{"formula": "a-InGaZnO4 cooled at a rate of 270 × 10¹² K/s", "case": "O atom (bonded to 1 In and 3 Zn at 1.96 to 2.22 Å), defect-free, quenched sample 6", "xc": "r2SCAN meta-GGA", "remark": "such values missed their lab check; a learned potential made the glass; the sign means little, as η is near 1", "¹⁷O QCC (C_Q) [MHz]": -3.46, "electric field gradient asymmetry parameter": 0.93}
{"formula": "amorphous indium gallium zinc oxide with an atomic ratio of In:Ga:Zn = 1:1:2", "case": "O atom (bonded to 2 Ga and 1 Zn; 3.73 Å from the defect) at interstitial H (charge -1; as H on metal; nearest metals Ga at 1.6 Å, Zn at 2.1 Å, Ga at 2.6 Å, Zn at 2.7 Å and Ga at 3.1 Å)", "xc": "r2SCAN meta-GGA", "remark": "such values missed their lab check; a learned potential made the glass; usually not the lowest form at this charge", "¹⁷O QCC (C_Q) [MHz]": 5.43, "electric field gradient asymmetry parameter": 0.67}
{"formula": "amorphous indium gallium zinc oxide with an atomic ratio of In:Ga:Zn = 10:1:1", "case": "O atom (bonded to 3 In and 1 Zn; 3.56 Å from the defect) (the lower in coupling of 2 such) at an O vacancy (charge +2; the missing O was bonded to 3 In; nearest metals In at 2.4 Å, In at 2.6 Å, In at 2.9 Å, In at 2.9 Å and Zn at 3.2 Å)", "xc": "r2SCAN meta-GGA", "remark": "such values missed their lab check; a learned potential made the glass", "¹⁷O QCC (C_Q) [MHz]": -1.65, "electric field gradient asymmetry parameter": 0.73}
{"formula": "amorphous In2O3", "case": "O atom (bonded to 3 In; 1.92 Å from the defect) at interstitial H (charge -1; as a hydroxyl; nearest metals In at 2.7 Å, In at 2.8 Å, In at 2.9 Å, In at 3.0 Å and In at 3.1 Å)", "xc": "r2SCAN meta-GGA", "remark": "such values missed their lab check; a learned potential made the glass; it may ionize in a larger cell; metals trap two of the electrons, and in HSE06 such forms are almost never as stable as charge +1", "¹⁷O QCC (C_Q) [MHz]": 4.84, "electric field gradient asymmetry parameter": 0.24}
{"formula": "amorphous indium gallium zinc oxide with an atomic ratio of In:Ga:Zn = 2:1:1", "case": "O atom (bonded to 2 In and 1 Ga; to 2 In, 1 Ga and 1 Zn without the defect; 3.84 Å from the defect) at interstitial H (charge +1; as a hydroxyl; nearest metals In at 2.6 Å, Ga at 2.6 Å, In at 2.6 Å, Ga at 2.6 Å and In at 2.9 Å)", "xc": "HSE06 on r²SCAN geometries", "remark": "such values missed their lab check; a learned potential made the glass; includes a lasting rearrangement of the glass", "¹⁷O QCC (C_Q) [MHz]": 5.84}
{"formula": "a-InZnO (In:Zn = 5:1)", "case": "O atom (bonded to 2 In and 2 Zn; 3.38 Å from the defect) at interstitial H (charge -1; as a hydroxyl; nearest metals Zn at 2.1 Å, In at 2.5 Å, In at 2.5 Å, In at 2.6 Å and In at 3.2 Å)", "xc": "LAK on r²SCAN geometries", "remark": "such values missed their lab check; a learned potential made the glass; it may ionize in a larger cell; metals trap two of the electrons, and in HSE06 such forms are almost never as stable as charge +1", "¹⁷O QCC (C_Q) [MHz]": -2.24}
{"formula": "amorphous indium gallium zinc oxide with an atomic ratio of In:Ga:Zn = 2:2:1", "case": "O atom (bonded to 2 Ga and 2 Zn at 1.87 to 2.12 Å), defect-free, quenched sample 7", "xc": "r2SCAN meta-GGA", "remark": "such values missed their lab check; a learned potential made the glass; the sign means little, as η is near 1", "¹⁷O QCC (C_Q) [MHz]": -3.18, "electric field gradient asymmetry parameter": 0.97}
{"formula": "a-InGaO (In:Ga = 1:2)", "case": "O atom (bonded to 3 Ga; to 1 In and 2 Ga without the defect; 2.38 Å from the defect) at an O vacancy holding two H (charge +2; as one H on metal and a hydroxyl; the missing O was bonded to 4 Ga; nearest metals Ga at 1.8 Å, Ga at 2.0 Å, Ga at 2.2 Å, Ga at 2.2 Å and Ga at 3.3 Å)", "xc": "LAK on r²SCAN geometries", "remark": "such values missed their lab check; a learned potential made the glass", "¹⁷O QCC (C_Q) [MHz]": -3.36}